First-principles data

When a Zn atom (bonded to 5 O; 2.54 Å from the defect) at an O vacancy holding two H (charge 0; as two H on metals; the missing O was bonded to 3 In and 1 Ga; nearest metals Ga at 1.7 Å, In at 2.1 Å, In at 2.3 Å, In at 2.6 Å and Zn at 3.4 Å) in amorphous InGaZnO4 is calculated with LAK on r2SCAN geometries (remark: such values missed their lab check; a learned potential made the glass), the C_Q(⁶⁷Zn) is 5.4 MHz.